Computed values

aluminium nitride, Y on the Al site (Y_Al) | r2SCAN with HSE06 band edges | no. of unpaired electrons for defect charge +1 1 | no. of unpaired electrons for defect charge 0 0.00
lithium scandium oxide (space group No. 141), Li antisite on the Sc site (Li_Sc) | r2SCAN with HSE06 band edges (remark: further charges may be stable) | no. of unpaired electrons for defect charge +2 0.00 | no. of unpaired electrons for defect charge -1 1 | no. of unpaired electrons for defect charge -2 0.00
Li5La5Si4N12 (space group No. 117), vacant La site (Va_La), Wyck. 2d, x/a = 0, y/b = 0.5, z/c = 0.5 | r2SCAN with HSE06 band edges | no. of unpaired electrons for defect charge -1 2 | no. of unpaired electrons for defect charge -2 1 | no. of unpaired electrons for defect charge -3 0.00
CaCuN (space group No. 131), interstitial N (N_i) | r2SCAN with HSE06 band edges (remark: further charges may be stable) | no. of unpaired electrons for defect charge 0 1 | no. of unpaired electrons for defect charge -1 0.00
Cd3TeS2 (space group No. 43), interstitial Te (Te_i) | r2SCAN+rVV10 with HSE06 band edges | no. of unpaired electrons for defect charge +2 0.00 | no. of unpaired electrons for defect charge +1 1 | no. of unpaired electrons for defect charge 0 0.00
barium metatantalate (space group No. 162), La on the Ba site (La_Ba) | r2SCAN with HSE06 band edges | no. of unpaired electrons for defect charge +1 0.00 | no. of unpaired electrons for defect charge 0 1 | no. of unpaired electrons for defect charge -1 0.00
strontianite (strontium carbonate) (space group No. 62), vacant Sr site (Va_Sr) | r2SCAN with HSE06 band edges (remark: further charges may be stable) | no. of unpaired electrons for defect charge -1 1 | no. of unpaired electrons for defect charge -2 0.00
LiGeSe2 (space group No. 2), Sb on the Se site (Sb_Se), crystallographic site 2i, (x, y, z) = (0.29, 0.78, 0.4) | r2SCAN with HSE06 band edges (remark: further charges may be stable) | no. of unpaired electrons for defect charge 0 1 | no. of unpaired electrons for defect charge -1 0.00
wolframite-type GaTaO4 (space group P2/c), Cl on O's site, site 4g at 0.23 0.11 0.92 | r2SCAN with HSE06 band edges | no. of unpaired electrons for defect charge +1 0.00 | no. of unpaired electrons for defect charge 0 1 | no. of unpaired electrons for defect charge -1 0.00
HgCd3Cl8 (space group R-3m), Li on Hg's site | r2SCAN+rVV10 with HSE06 band edges (remark: further charges may be stable) | no. of unpaired electrons for defect charge 0 1 | no. of unpaired electrons for defect charge -1 0.00
2H-tungsten(IV) selenide (space group No. 194), As on the W site (As_W) | r2SCAN+rVV10 with HSE06 band edges (remark: further charges may be stable) | no. of unpaired electrons for defect charge 0 1 | no. of unpaired electrons for defect charge -1 0.00
B-Nb2O5 (space group C2/c), Sn on Nb's site | r2SCAN with HSE06 band edges | no. of unpaired electrons for defect charge +1 0.00 | no. of unpaired electrons for defect charge 0 1 | no. of unpaired electrons for defect charge -1 0.00
sphalerite-type cadmium(II) selenide, Se antisite on the Cd site (Se_Cd) | r2SCAN+rVV10 with HSE06 band edges | no. of unpaired electrons for defect charge +2 0.00 | no. of unpaired electrons for defect charge +1 1 | no. of unpaired electrons for defect charge 0 0.00 | no. of unpaired electrons for defect charge -1 1 | no. of unpaired electrons for defect charge -2 0.00
KSnO(PO4) (space group No. 33), Cl on the O site (Cl_O), 4a (0.24, 0.54, 0.68) | r2SCAN with HSE06 band edges | no. of unpaired electrons for defect charge +1 0.00 | no. of unpaired electrons for defect charge 0 1 | no. of unpaired electrons for defect charge -1 0.00
bixbyite indium sesquioxide, Ru on the In site (Ru_In), 8a (0, 0, 0) | r2SCAN with HSE06 band edges (remark: further charges may be stable) | no. of unpaired electrons for defect charge +2 3 | no. of unpaired electrons for defect charge +1 2
CaMgSe2 (space group No. 166), interstitial Se (Se_i) | r2SCAN with HSE06 band edges | no. of unpaired electrons for defect charge +2 0.00 | no. of unpaired electrons for defect charge +1 1 | no. of unpaired electrons for defect charge 0 0.00 | no. of unpaired electrons for defect charge -1 1 | no. of unpaired electrons for defect charge -2 0.00